Calculated properties

At the r²SCAN level, ThMn2GaC [Cmcm] shows an average volume per atom of 16.4 A^3/atom.